[r²SCAN+rVV10] Ba2RhPtN [P4/mmm]: imaginary part of the interband dielectric function at 0.5 eV = 88, imaginary part of the interband dielectric function at 0.75 eV = 21, imaginary part of the interband dielectric function at 1 eV = 13, imaginary part of the interband dielectric function at 1.25 eV = 13, imaginary part of the interband dielectric function at 1.5 eV = 12, imaginary part of the interband dielectric function at 2 eV = 11